MnAlO₃ in P1̄, no. 2, Sn dopant on a Mn site, 1 in 6 / PW91+U / net spin moment of the cell 5 μB / largest spin moment on one atom 4.553 μB
BAs in P6₃/mmc, no. 194, isolated sheet, 2 layers / vdW-DF-cx / cleavage energy 0.38 J/m²
α-Fe, (1 1 1)-oriented surface, 9.7 Å film / DFT-PBEsol / surface energy 3.20 J/m² [observed: Fe (Im-3m): mean surface energy = 2.17 J/m²]
BiVS₂Se₂ in Pm, no. 6, isolated sheet, 1 layer / vdW-DF-C09 / theoretical band gap 0.00 eV
ordered AlAs₀.₂₅P₀.₇₅ in P4̄3m, no. 215 / DFT-PBEsol / bulk modulus 83 GPa
α-quartz SiO₂, (0001)-oriented surface, 5.5 Å film / DFT-HSE06 / electron affinity 4.21 eV [observed: SiO2 (amorphous): electron affinity = 0.9 eV (300 K, approximate)]
Mo₃Al₃SiGe₂ in C2, no. 5 / DFT (LDA) (remark: doubtful: it includes the strain energy of another functional's geometry) / energy of mixing from MoAlGe and MoAlSi in the P3212 structure 2.243 meV/atom
Ca₂AgGe in Amm2, no. 38 / PET-OMAD-S (machine-learned potential) / lowest optical phonon at the zone centre (negative if imaginary) 99.99 cm⁻¹
AlB5N6 in P31m, neutral B vacancy (site 2 of 2), 36-atom cell / DFT-PBE / net spin moment of the cell 3 μB
YB₆ in Pm3̄m, no. 221, neutral interstitial Y, 28-atom cell / DFT (LDA) / density of states within about 0.4 eV of the Fermi level 0.166 states/eV per atom
NaTiO2 in R3m, neutral O vacancy (3-fold site), 28-atom cell / DFT-r2SCAN / mean outward shift of the defect site's first shell of neighbours -0.051 Å / largest shift of a host atom 0.055 Å
NiCu₄, slab cut parallel to the (001) plane, about 11 Å thick ({311} on the underlying cubic axes) / DFT-PBE / density of states within about 0.2 eV of the Fermi level 0.499 states/eV per atom
MoSeTe in Pmn2₁, no. 31 / r2SCAN+rVV10 (remark: doubtful: it includes the strain energy of another functional's geometry) / formation energy -0.43 eV per atom
ordered GaP₀.₄As₀.₆ in Cm, no. 8, (0 1 0)-oriented surface, 3.9 Å film / DFT-PBEsol / surface energy 0.61 J/m²
NiCu in P6̄m2, no. 187, (112̄0)-oriented surface, 6.2 Å film / DFT-PBEsol / mean distance to the nearest neighbour 2.384 Å / distance between the film's outermost nuclei 4.899 Å / shortest distance between two atoms 2.327 Å
w-AlN, (112̄0)-oriented surface, 7.8 Å film / SCAN (remark: doubtful: it includes the strain energy of another functional's geometry) / surface energy 2.51 J/m²
In3GaTe4 in I422 / MACE-MPA-0 (machine-learned potential) / formation energy -0.28 eV per atom
W₂B in I4/mcm, no. 140 / r2SCAN+SOC / density of states within about 0.4 eV of the Fermi level 0.489 states/eV per atom
ordered Si₀.₅Ge₀.₂₅Sn₀.₂₅ in P3m1, no. 156, (112̄0)-oriented surface, 6.2 Å film, hydrogen-capped / DFT-PBEsol / electron affinity 3.31 eV
PdTa₂S₄TeSe in Cm, no. 8 / PBE+D3(BJ) / formation energy -0.79 eV per atom
TiPtSe₄ in P3̄m1, no. 164, As dopant on a Se site (next to 3 Ti), 1 in 16 / GFN1-xTB (tight binding) (remark: doubtful: it relaxed to a cell whose proportions differ from the given one's by over 8%) / density of states within about 0.4 eV of the Fermi level 0.937 states/eV per atom
Cu4MnCdSn2S8 in Amm2 / DFT-PBE / mean distance from Cd to its 4 nearest neighbours 2.549 Å
ordered AlP₀.₅As₀.₅ in R3m, no. 160, (112̄0)-oriented surface, 3.9 Å film / DFT-PBEsol / electron affinity 3.83 eV
Tl₂ZnGeSe₄ in I4̄2m, no. 121, (1 0 0)-oriented surface, 4.0 Å film / DFT-PBEsol / mean distance to the nearest neighbour 2.600 Å / distance between the film's outermost nuclei 2.531 Å / shortest distance between two atoms 2.384 Å
PdPtSTe in Pmm2 / DFT-PBEsol / lattice constant a 3.695 Å / lattice constant b 3.705 Å / lattice constant c 6.448 Å
Mg₂AsI in P3m1, no. 156, (112̄0)-oriented surface, 4.1 Å film / PET-OMat-S (machine-learned potential) / surface energy 0.30 J/m²
AuZnGa in P6̄2m, no. 189, (101̄0)-oriented surface, 18.8 Å film / DFT-r2SCAN / work function 4.68 eV
Ti₂HfCN₂ in P3̄m1, no. 164 / rSCAN / density of states within about 0.4 eV of the Fermi level 0.316 states/eV per atom
KLaTi₂O₆ in I4̄2m, no. 121 / DFT-PBEsol / lowest optical phonon at the zone centre (negative if imaginary) -38.35 cm⁻¹ / mean electronic relative permittivity 6.652 / long-wavelength refractive index (mean over directions) 2.579
MoSTe, isolated sheet / DFT-PBE / theoretical widest gap near the Fermi level 0.973 eV / theoretical gap between filled and empty levels 0.973 eV
TiSTe, P dopant on a S site in a sheet, under +3% of biaxial strain in its plane, 1 in 12 / DFT-PBE (remark: doubtful: it includes the strain energy of another functional's geometry) / substitution energy 1.58 eV
GeSi₁₁ in P3m1, no. 156, P dopant on a Si site (site 3 of 11), 1 in 44 / DFT-PBE / theoretical gap between filled and empty levels 0.000 eV